DFT results

| Compound | Symmetry | System | Functional | Remark | Result |
|---|---|---|---|---|---|
| CaGdO2 (calcium gadolinium oxide) | R-3m, no. 166 | phosphorus at an interstitial site | r²SCAN | with one O atom pushed out of its site, with the framework broken | binding energy of an extra phosphorus atom to the host lattice -0.88 eV |
| TaCo2B2 (tantalum cobalt boride) | I4/mmm, no. 139 | - | r²SCAN | - | magnetization M 0.00 μB/atom |
| ordered AgAlTe0.125S1.875 | C2, no. 5 | - | r²SCAN | - | V/N 21.7 Å3/atom |
| ordered BaZr0.875Ti0.125O3 | P4mm, no. 99 | - | r2SCAN0 | - | V/N 14.4 Å3/atom |
| intermetallic Ta2PtBe2 | P4/mbm, no. 127 | (201) surface | r²SCAN | - | surface energy γ 3.03 J m⁻² |
| HgCu2GeSe2S2 | C2, no. 5 | - | r²SCAN | - | ΔHf -0.34 eV/atom |
| KYTe2 (potassium yttrium telluride) | R-3m, no. 166 | - | HSE06 | - | calculated smallest direct gap 3.02 eV; bandgap calculated with spin–orbit coupling (SOC) 1.66 eV |
| CuMg2InS4 (copper magnesium indium sulfide) | Pmn21, no. 31 | - | r²SCAN | - | bulk modulus K 65 GPa |
| Ge2Te3 | C2/c, no. 15 | - | r2SCAN+rVV10 | - | ΔHf -0.01 eV/atom |
| Zn15BO16 | Cm, no. 8 | - | r2SCANh | - | magnetization M 0.00 μB/atom |
| SbTe2 | P-3m1, no. 164 | (0001) surface | r2SCAN+rVV10 | - | E_vac − EF 5.20 eV |
| Mg2P2Se6 | R-3, no. 148 | (0001) surface | DD-RSH-CAM, as a correction to r2SCAN+rVV10 | - | DD-RSH-CAM electron affinity 3.50 eV; ionisation energy of the most stable surface (DD-RSH-CAM) 6.79 eV |